Computed values

We ran v2-sregTM on RhPt₈ [I4/mmm] and found that its theoretical bandgap is 0.00 eV.
We ran DFT-LDA on a palladium-for-magnesium substitution in chalcopyrite MgSiAs₂ (1 of 16 replaced) (remark: doubtful: it includes the strain energy of another functional's geometry) and found that its substitution energy is 1.47 eV.
We ran HSE12 on the (100) surface plane of RhCu [I4₁/amd] (t_film = 11.1 Å) and found that its theoretical bandgap is 0.00 eV.
When the (110) surface plane of BaCuBi [I4₁md] (t_film = 5.0 Å) is calculated with r²SCAN, the theoretical bandgap is 0.38 eV.